Computed values

La5Co2Sn (Fmmm), Mn dopant on a Co site (MnCo), 1 out of 8
functional: r²SCAN
remark: doubtful
mean density of states in a window of roughly ±0.4 eV centred on E_F: 0.862 states/eV per atom
spin polarization around the Fermi energy: -0.35 %
total magnetic moment per cell: 3.22 μB
highest spin moment of any atom: 3.199 μB

In3Al4AsSb6 (Cm), Sn dopant on an Al site (SnAl) (site 3 of 4), 1 out of 12
functional: HSE
calculated widest band gap in the vicinity of the Fermi level: 0.343 eV
calculated energy gap between occupied and unoccupied states: 0.000 eV

Mn3CdGe2 (P6/mmm)
functional: HISS
remark: doubtful
volume: 20.1 Å³ per atom

InAl5P2As4 (P3m1), neutral Al-on-In antisite (AlIn), supercell of 48 atoms
functional: RS-DDH
calculated widest band gap in the vicinity of the Fermi level: 1.517 eV
calculated energy gap between occupied and unoccupied states: 1.517 eV

Ti2In5 (P4/mbm), Nb substituting for Ti, 1 in 8
functional: r²SCAN
mean density of states in a window of roughly ±0.4 eV centred on E_F: 0.579 states/eV per atom

BaCu2HfSe4 (0 0 1) surface (I222), d_slab = 12.7 Å
functional: HSE
VBM depth below vacuum: 5.76 eV

Ca5Zn4Ga (1 0 1) surface (P4/mmm), d_slab = 14.2 Å
functional: HSE
remark: doubtful: it includes the strain energy of another functional's geometry
surface energy: 0.81 J m⁻²

trititanium aluminide (P6_3/mmc)
functional: r²SCAN
unit-cell edge length a: 5.749 angstrom
c lattice constant: 4.628 angstrom
measured: a = 5.738, c = 4.61 Å (α2, polycrystal, Cr-containing alloy after electromagnetic levitation melting, residual oxygen, X-ray diffraction)

Au7AgIn2Sn2 (C2/m), Bi dopant on a Sn site (BiSn), 1 out of 4
functional: r²SCAN+SOC
remark: doubtful
mean density of states in a window of roughly ±0.4 eV centred on E_F: 0.341 states/eV per atom

Sc3AsTe2 (C2/c)
functional: r²SCAN+SOC
remark: doubtful: it includes the strain energy of another functional's geometry
formation enthalpy: -1.43 eV/atom

YNiP (P6_3/mmc), neutral Y-on-Ni antisite (YNi), supercell of 36 atoms
functional: PBEsol+DMFT
largest persistent d-electron local moment in the paramagnet: 0.040 μB
maximum instantaneous local moment of a d shell: 0.992 μB

Ta3Nb4N7 (I4/mmm)
functional: vdW-DF-cx
remark: doubtful: it includes the strain energy of another functional's geometry
formation enthalpy: -1.20 eV/atom

Zr8CO3 (C2/m), neutral interstitial C (C_i), supercell of 36 atoms
functional: r²SCAN
displacement d_max of the most displaced host atom: 0.148 angstrom

MgIn2CuAl3Ge2 (Amm2)
functional: r²SCAN
volume: 18.6 Å³ per atom

CsScGeBr6 (P312)
functional: PET-OMat-S (machine-learned potential)
lowest zone-center optical phonon frequency (negative if imaginary): 24.11 1/cm

gallium monosulfide (R-3m), Co dopant on a Ga site (CoGa), 1 out of 14
functional: LDA
total magnetic moment per cell: 2 μB
highest spin moment of any atom: 1.667 μB

SrAg2S2 (P-3m1), Na dopant on a Sr site (NaSr), 1 out of 9
functional: vdW-DF3-opt2
ΔE_sub: 3.02 eV

Fe4Pt4Ni (I4/mmm)
functional: GGA-PBEsol
lowest zone-center optical phonon frequency (negative if imaginary): 79.18 1/cm

Au2CuIn2Sn (P-4m2), Pt dopant on a Cu site (PtCu), 1 out of 4
functional: r²SCAN
mean density of states in a window of roughly ±0.4 eV centred on E_F: 0.369 states/eV per atom

Hf2ZnC (R-3m)
functional: GGA-PBEsol
single-crystal elastic constant C13: 69.41 GPa
single-crystal elastic constant C33: 187.5 GPa
single-crystal elastic constant C44: 70.74 GPa
VRH Poisson's ratio: 0.250
polycrystalline longitudinal sound velocity: 4.543 km s⁻¹
shear sound speed (polycrystalline): 2.623 km s⁻¹

NbAu2 (11-20) surface (P6/mmm), d_slab = 11.6 Å
functional: r²SCAN+SOC
work function φ: 5.12 eV

In3GaSe4 (Pm), atomically thin sheet, layer number N = 1
functional: SevenNet-0+D3(BJ) (machine-learned potential)
cleavage energy E_cl: 0.29 J m⁻²

CdZn7S6Se2 (P3m1), neutral Li interstitial (Li_i), supercell of 48 atoms
functional: HSE
calculated widest band gap in the vicinity of the Fermi level: 2.399 eV
calculated energy gap between occupied and unoccupied states: 0.000 eV

LaIrAl3 (I4mm), Zr dopant on a La site (ZrLa), 1 out of 5
functional: LDA+U+SOC
mean density of states in a window of roughly ±0.4 eV centred on E_F: 0.566 states/eV per atom